First-principles data

| crystal | case | functional | remark | result |
|---|---|---|---|---|
| SnF4 surface with (001) orientation | ligand transfer F* + BCl3 → Cl* + BFCl2, which hands Cl to a top Sn atom (originally bonded to 6 F; already with 2 Cl in place of as many F), surface unit cell of 1.65 nm² | r²SCAN+rVV10 | the product has a lower form | length of the new Cl-Sn bond in the product 2.31 Å |
| Q³ α-cristobalite SiO2(101) surface (4.9 SiOH nm⁻²) | band of the antisymmetric Si-O stretch of O bonded to two Si (one mode per cell) at the reacting site after the step O-H* + SiH3(NiPr2) → O-SiH3* + HNiPr2, 1.6 nm² supercell | DFT (PBEsol) | such values missed their lab check in r2SCAN+rVV10; another conformer than in r2SCAN+rVV10; the product may have lower forms | harmonic wavenumber 1144 cm-1 |
| clean Si(111)-2×2 with adatoms | reaction PH2C(CH3)3(g) → PHC(CH3)3* + H* (dissociative adsorption; PHC(CH3)3 goes to the Si rest atom and H to the Si adatom) at an adatom and the nearest rest atom (bare Si and bare Si), 1.54 nm² cell | HSE06-D3(BJ)//r²SCAN+rVV10 | not checked against measurements; the path was followed in a higher electronic state; the surface has already gained unpaired spins | adsorption energy before reaction (negative if bound) -1.50 eV |
| an O vacancy with added 2 H near the interface of SiO2 on Si(001) (model 3) | 0.4 Å into the amorphous SiO2 from interface 1 | HISS | one site in one model; not checked against measurements | passivation reaction energy (negative if exothermic) exchanging atoms with H2 molecules (Fermi level at mid-gap of Si) -0.61 eV |
| nitrogen substituting for oxygen together with added hydrogen near the amorphous SiO2/amorphous InGaZnO4 interface | 1.3 Å into the a-InGaZnO4 from interface 1 | HISS | one site in one model; the passivant doesn't stay bonded at the defect; includes a wider rearrangement of the stack; an unsure charge correction; the same calculation in HSE06 missed its lab check | transition level above valence band of amorphous InGaZnO4 (+6/0) 2.54 eV |
| amorphous In-Ga oxide (In:Ga = 1:1) | In atom (bonded to 6 O; 2.60 Å from the defect) at interstitial H (charge -1; as a hydroxyl; nearest metals Ga at 2.3 Å, Ga at 2.6 Å, In at 2.6 Å, In at 2.9 Å and Ga at 3.1 Å) | HSE06 on r²SCAN geometries | such values missed their lab check, which had only other elements; a learned potential made the glass; metals trap two of the electrons, and in HSE06 such forms are almost never as stable as charge +1; includes a lasting rearrangement of the glass | quadrupole coupling C_Q of ¹¹⁵In 280 MHz |
| sphalerite-type ZnS(110), clean surface | etch step CCl4(g) → CCl3 (near the surface, with no covalent bond to it) + Cl (on 1 Zn), where the CCl3 is held as a cation (CCl4 breaking its C-Cl bond), surface unit cell of 1.22 nm² | HSE06-D3(BJ)//r²SCAN+rVV10 | not checked against measurements; the saddle may be that of another motion | activation barrier (from the adsorbed state) 1.27 eV; transition-state energy (relative to the separated reactants) 0.69 eV; reverse barrier 0.08 eV; overall barrier (largest rise from any state to a later one) 1.27 eV |
| sinoite (Si2N2O) | B_Si–F_O, charge -1, spin 1/2, about C1 symmetry, nucleus: F with 1 Si at 1.69 Å, part of the defect, 1.69 Å from the atom with the most spin | DD-PBE0 on HSE06 geometries | this charge is never the stable one | isotropic ¹⁹F hyperfine coupling a 626 MHz; axial ¹⁹F hyperfine coupling b (A∥ = a + 2b) 175 MHz; net spin on the atom (in its Voronoi cell) 0.115 electrons |
| interstitial O in amorphous In-Ga-O with an In/Ga atomic ratio of 1/5 | where, in charge state 0, a peroxide bond joins an O with 2.00 and 2.09 Å bonds to Ga and an O with 1.87 and 1.99 Å bonds to Ga, EF at the conduction band bottom, referenced to half the energy of O2 | HISS | a learned potential made the glass; not checked against measurements, and a related check on crystals missed; a single hole may be bound too weakly; one site in one model | formation energy (charge -1) 0.04 eV |
| pristine tantalum (110) substrate | surface Ta atom (bonded to 10 Ta, and to 3 C and Ru of the adsorbate; 0.1 Å above the adsorbate-free surface's top heavy atom) beside reacted Ru(EtCp)2 (split into C14H17Ru (on Ta) and H (on Ta)), adsorbed at a surface density of 0.81 × 10¹⁴ per cm² | PBEsol ΔSCF on r²SCAN+rVV10 geometries | its lab check passed, but had no case like this; other products may be lower | core-level Ta 4f7/2 binding energy (from the Fermi level, calibrated to one measured line) 22.19 eV; core-level Ta 4f7/2 binding-energy shift (relative to the substrate's own line) 0.62 eV |
| HfI4 + SiHCl3 → Hf(SiCl3)I3 + HI silylation transition state in the gas phase | singlet PES | ωB97X-D3(BJ) | - | Hf-I distance (breaking bond) 2.98 Å; Hf-I Mayer bond order (breaking bond) 0.49; H-Si distance (breaking bond) 2.14 Å; H-Si Mayer bond order (breaking bond) 0.12; Hf-Si distance (forming bond) 2.74 Å; Hf-Si Mayer bond order (forming bond) 0.61 |
| gaseous InF3(CO) | name: carbonyltrifluoroindium | binary-encounter-Bethe (BEB) theory on G0W0 levels//ωB97X-D3(BJ) | this method missed its lab check | peak total electron-impact ionization cross section 10.2 Å² |
| a-InGaZnO (In:Ga:Zn = 5:1:6) | O atom (bonded to 2 In and 3 Zn; to 2 In and 4 Zn without the defect; 2.59 Å from the defect) at interstitial H (charge +1; as a hydroxyl; nearest metals Zn at 2.2 Å, In at 2.5 Å, Zn at 2.5 Å, In at 2.5 Å and In at 2.6 Å) | r2SCAN meta-GGA | not checked against measurements; a learned potential made the glass; without the cell's charged background, about 0.2 eV higher per unit of positive charge; with the core hole its sign may differ | initial-state O 1s binding-energy shift (relative to its element's mean in the defect-free film) -0.26 eV; initial-state O 1s binding-energy shift (relative to the same atom without the defect) -0.13 eV |
| baddeleyite-type HfO2 | Ca_Hf center, -1 charge state, S = 1/2, symmetry close to C1 | HSE06 hybrid DFT | this charge is never the stable one | net spin on all the Ca atoms 0.00 electrons; net spin on all the Hf atoms -0.03 electrons; net spin on all the O atoms 1.03 electrons |
| hydroxylated wz-ZnO(0001) (5.6 μ-OH nm⁻²) | surface O atom (bonded to H and 2 Zn; donating an H bond to O; 0.1 Å above the adsorbate-free surface's top heavy atom) beside the adsorbed product of the step O-H* + Ga(NMe2)3 → O-Ga(NMe2)2* + HNMe2, adsorbed at a surface density of 0.92 × 10¹⁴ per cm² | PBEsol ΔSCF on r²SCAN+rVV10 geometries | its lab check passed, but had no case like this; the slab has an unscreened polarization field; the slab's own field lowers the top's lines by roughly 0.2 eV against the substrate's; the product may have lower forms; less sure, as electrons probably drifted into a level that the hole pulls down | core-level O 1s binding energy (from the vacuum level of the adsorbate-free surface, calibrated to one measured line) 533.63 eV; core-level O 1s binding-energy shift (relative to the substrate's own line) 0.11 eV |
| Ti substituting for Si at the (103)[010] symmetric tilt grain boundary in C11b WSi2 | one solute atom per 1.00 nm² | RPBE | not checked against measurements | segregation energy from a substitutional site in bulk WSi2 (negative if bound) (most stable site) -1.49 eV |